Computed values

uncharged aqueous species [Hg(C3H3O4)(OH)(H2O)2], distorted seesaw, singlet, ligand bound by 1 carboxyl O, protonated at carboxyl O; ligand, in any protonation state: malonate
functional: ωB97M-V/SMD//B3LYP-D4 with no outer waters
Wiberg bond order from Hg to the ligand's carboxyl O: 0.32
Wiberg bond order from Hg to hydroxide: 0.47